At the r2SCAN+rVV10 with HSE06 band edges level, interstitial S in Cs2Ni3S4 (P63/mmc) (in the growth that favours it most) (remark: further charges may be stable) shows a formation energy in the 0 charge state with the Fermi level at the valence band maximum of 0.14 eV.

According to r2SCAN with HSE06 band edges, a Mg antisite on the Ca site (MgCa) in calcium magnesium metasilicate diopside (in the growth that favours it most) has a formation energy in the 0 charge state with the Fermi level at the valence band maximum of 0.31 eV and a formation energy in the -1 charge state with the Fermi level at the valence band maximum of 7.82 eV.